First-principles data

At the r2SCAN+rVV10 level, ZnEt2 adsorbed on fluorinated monoclinic ZrO2(001), with 7.5 bridging F per nm² (coverage 0.93 per nm², intact) shows a d_min(C_ads-Zr_surf) of 2.72 Å, a d_min(Zn_ads-O_surf) of 2.08 Å and a largest Δr(Zn–C) upon adsorption of 0.084 Å.